DFT (r2SCAN) predicts that Ti2Nb7WTe4Se12 in P-6m2 has a crystal density of 6.98 g cm⁻³, an energy above the convex hull of competing phases of 33 meV per atom, an E_coh of 4.85 eV/atom and a density of states at the Fermi energy of 0.22 per eV per atom.

DFT (r2SCAN) gives Co2Pd3ZnAl3 in I4mm (remark: the magnetic order is undecided) a largest local moment of 1.92 μ_B, a magnetisation μ_0M of 0.33 T, a magnitude of the spin polarization at the Fermi level of 40 % and an E(lowest non-FM order) − E(FM) of 1 meV per magnetic atom.